Computed values

At the r2SCAN+rVV10 level, the reaction C(CH3)3* → H* + CH2C(CH3)2(g) (β-hydride elimination; the group's β H atom goes to a surface As atom that is two bonds from its site) at the two atoms of one dimer (As-C(CH3)3 and bare As) on otherwise clean AlAs(001)-c(4×4)β (the dimer is the middle one of its block, 1.28 nm² cell) (remark: the saddle covers only part of the step) shows a R(H-As) in the transition-state geometry, new bond of 1.98 Å, a TS bond length of the C–H bond that is cleaved of 1.24 Å, a TS bond length of the shorter of the two As–C bonds that are cleaved of 4.15 Å, a TS bond length of the longer of the two As–C bonds that are cleaved of 4.83 Å and a lower bound on the imaginary vibrational wavenumber of the transition state of 1221 cm⁻¹.